1. Bi2SSeTe, 2D form, biaxial strain ε∥ = +0.75%: PET-OMat-S (machine-learned potential) softest optical mode frequency at q = 0 (negative if unstable) 38.81 cm^-1